Computed values

Crystal; Symmetry; Theory; Remark; ZrRhSb–ZrRhAs mixing energy (F-43m endmembers as reference) [meV atom⁻¹]
AsRh4Sb3Zr4; P-43m; LDA; doubtful: it includes the strain energy of another functional's geometry; 15.17